HSE06 gives V_P^{0} (next to 3 Hf and 6 Os) in trigonal HfOsP (#157) (pure-element reservoirs, 27-atom supercell) (remark: doubtful: it includes the strain energy of another functional's geometry) a defect formation energy of 1.13 eV. r2SCAN predicts that Sb_Sn (site 1 of 2) in orthorhombic SnSiGe2 (#26) (substituted fraction x = 1/8) has a calculated gap between filled and empty levels of 0.000 eV.